{"formula": "wurtzite GaN", "sg": "P63mc", "case": "Fe on Ga's site next to a vacancy of N, charge +3, spin 5/2, about C3v symmetry, nucleus: Ga with 4 N at 1.94 to 1.96 Å, 4.11 Å from the atom with the most spin, mean of 3 alike", "xc": "r2SCAN on HSE06 geometries", "⁶⁹Ga nuclear quadrupole coupling eQV_zz/h [MHz]": 3.13, "net spin within the atom's Voronoi cell [electrons]": 0.000}